TlI-type tin(II) sulfide, ε_[001] = -1.6%, uniaxial by rev-vdW-DF2 -> lowest Γ-point phonon frequency excluding acoustic modes (imaginary reported as negative) -54.64 cm⁻¹
tetragonal tungsten disilicide, +2.4% strain along the [110] axis, no transverse cell relaxation by DFT (PBEsol) -> lowest Γ-point phonon frequency excluding acoustic modes (imaginary reported as negative) 228.2 cm⁻¹